Calculations on Ni3Pb2Se2 shandite with r²SCAN yield a reflectance trough wavelength of 700 nm and a reflectance at the dip of 48 %.